rVV10 run on BaPdZn2Si (I4mm), +4.5% shear strain between [110] and [001] finished: near-Fermi-level density of states (DOS, window half-width ≈ 0.2 eV) = 0.464 states/eV per atom, strain energy per atom = 4.190 meV atom⁻¹, σ_shear = 1.383 GPa
SevenNet-l3i5 (machine-learned potential) run on RhCu (I4_1/amd, no. 141) finished: lowest zone-center optical phonon frequency (negative if imaginary) = 97.88 cm⁻¹
r2SCAN+D3(BJ)-ATM run on BaPt2Au3 (Cmmm) finished: enthalpy of formation = -0.56 eV atom⁻¹
DFT (PBEsol) run on CuZn2Al (Pmmn) finished: enthalpy of formation = -0.07 eV atom⁻¹
WC run on HfAlC2 (P4/mmm, no. 123), +2.4% axial strain in the [001] direction finished: atomic volume = 11.5 Å3/atom
r2SCAN+D3(BJ) run on Zr2TaIr (Cmmm) finished: calculated band gap Eg = 0.00 eV
LDA (VWN) run on TiNbSnC (P-6m2) finished: near-Fermi-level density of states (DOS, window half-width ≈ 0.2 eV) = 0.601 states/eV per atom
DFT (PBEsol) run on BaAg2TiF8 (P2/m, no. 10), (100) biaxial strain, ε = +1.5% finished: atomic volume = 15.9 Å3/atom